Ga$_{2}$O$_{3}$ in the amorphous state, Ga atom (neighbours O at 1.81, 1.82 and 1.83 Å; H at 1.68 Å; nearest metal Ga at 2.96 Å; 1.68 Å from the defect) at an O vacancy holding one H (charge +1; as H on metal; the missing O was bonded to 3 Ga; nearest metals Ga at 1.9 Å, Ga at 1.9 Å, Ga at 2.2 Å, Ga at 3.2 Å and Ga at 3.4 Å) by HSE06 ΔSCF on r2SCAN geometries (remark: not checked against measurements; a learned potential made the glass; without the cell's charged background, about 0.2 eV higher per unit of positive charge) -> ΔBE(Ga 2p) relative to the Ga mean in the defect-free film 0.19 eV